Calculated properties

We ran ωB97X-D3(BJ) on the prereaction complex for gas-phase formation of RuF4I and HF from RuF5 and HI by protonolysis (spin multiplicity 4) and found that its Ru–F separation for the bond that undergoes scission in the reaction is 1.84 Å, its Ru–F Mayer BO (bond cleaved in the reaction) is 0.84, its H–I separation for the bond that undergoes scission in the reaction is 1.61 Å, its H–I Mayer BO (bond cleaved in the reaction) is 0.96, its r_Ru–I (bond formed during the reaction) is 2.78 Å and its Ru–I Mayer BO (bond made in the reaction) is 0.62.